DFT-r2SCAN predicts that N substituting for O in AuInO2 (R-3m) (7.14% N) has an a-axis length of 3.315 Å, a c of 18.63 Å, an average of the 4 shortest interatomic distances from the doping site of 2.104 Å and a change in average atomic volume of -0.272 %.